{"formula": "surface reaction CF₃CHO_ads → CF₃CO_ads + H_ads on single-crystal Rh(111)", "xc": "rev-vdW-DF2", "remark": "not checked against measurements", "reaction energy at infinite separation of the adsorbed species [eV]": -0.45}